First-principles data

Formula & Case & Theory & Remark & Result \\
\hline
amorphous Si$_3$N$_4$ surface with 4.3 NH$_2$ nm⁻² and 4.3 NH nm⁻² & reaction N-H* + Hf(NMe2)4 → N-Hf(NMe2)3* + HNMe2 (Hf(NMe2)4 = tetrakis(dimethylamido)hafnium) at a full inhibitor layer of butanoic acid (bound by nPrCOOH + NH2* → C4H7O2* + NH3; 4.3 per nm²), less one molecule per cell,, supercell area 1.16 nm², p$_{gas}$ = 10 Pa & transition-state theory on optB88-vdW//r²SCAN+rVV10 & not checked against measurements; an unconfirmed saddle; its edge-sharing tetrahedra may be unusually reactive; one patch of a glass that a learned potential made; the separated products may be too high; the slab has a lower form; with estimated vibrations & log10 of the net rate per site in s⁻¹, ignoring competing reactions (150 °C) -19.9; log10 of the net rate per site in s⁻¹, ignoring competing reactions (250 °C) -17.4; log10 of the net rate per site in s⁻¹, ignoring competing reactions (350 °C) -15.7 \\
OH-terminated amorphous SiO$_2$ (4.1 OH nm⁻²) & reaction O-H* + MoO2Cl2 → O-MoO2Cl* + HCl at a full inhibitor layer of pyridine (bound by pyridine → pyridine*; 2.1 per nm²), less one molecule per cell,, supercell area 1.45 nm², p$_{gas}$ = 10 Pa & transition-state theory on r²SCAN+rVV10 & not checked against measurements; one patch of a glass that a learned potential made; the slab has a lower form; with estimated vibrations & log10 of the net rate per site in s⁻¹, ignoring competing reactions (250 °C) 0.8; log10 of the net rate per site in s⁻¹, ignoring competing reactions (400 °C) 0.5; log10 of the net rate per site in s⁻¹, ignoring competing reactions (550 °C) 0.4 \\
clean Ru(0001) & reaction HfCp(NMe2)3 → C11H22HfN3* + H* (by C-H scission; HfCp(NMe2)3 = (cyclopentadienyl)tris(dimethylamido)hafnium) at a full inhibitor layer of diethyl sulfide (bound by Et2S → C2H5S* + C2H5*; 2.5 per nm²), less one molecule per cell,, supercell area 1.57 nm², p$_{gas}$ = 10 Pa & transition-state theory on optB88-vdW//r²SCAN+rVV10 & not checked against measurements; assumes that the H is carried off; with estimated vibrations & log10 of the net rate per site in s⁻¹, ignoring competing reactions (150 °C) 3.7; log10 of the net rate per site in s⁻¹, ignoring competing reactions (250 °C) 2.7; log10 of the net rate per site in s⁻¹, ignoring competing reactions (350 °C) 1.2 \\
aminated monoclinic HfO2(001), with 3.8 bridging NH2 and 3.8 bridging OH per nm² & reaction BuSH → SBu* + H* (by S-H scission; BuSH = butanethiol), 1.06 nm² cell, gas at 10 Pa & transition-state theory on optB88-vdW//r²SCAN+rVV10 & r2SCAN+rVV10 missed its lab check on sticking probabilities; the product can fall back, so it assumes a further step that takes 1 s; the slab has a lower form; with estimated vibrations & log10 of the net rate per site in s⁻¹, ignoring competing reactions (150 °C) -6.3; log10 of the net rate per site in s⁻¹, ignoring competing reactions (250 °C) -7.8; log10 of the net rate per site in s⁻¹, ignoring competing reactions (350 °C) -8.8; log10 of the net rate per site in s⁻¹, ignoring competing reactions (450 °C) -9.6 \\